Computed values

gamma-Ge3N4 in Fd-3m, Ga substituting for Ge (4-fold site), 1 in 12 by LDA -> lattice constant a 8.194 Å, mean distance from the doped site to its 4 nearest neighbours 1.926 Å, change in volume per atom 0.699 %
Mg₅ZnO₆ in No. 65, (010) slab, 19.0 Å film by LDA -> ionization energy 4.52 eV
MnVO₄, (100)-oriented film, about 10 Å thick ({110} on the underlying tetragonal axes), with Se for the outermost O by PBE -> calculated band gap 0.00 eV
In₂Al₂Ga₄As₅N₃ in No. 6 by PET-MAD-S 1.6 (machine-learned potential) -> bulk modulus 87 GPa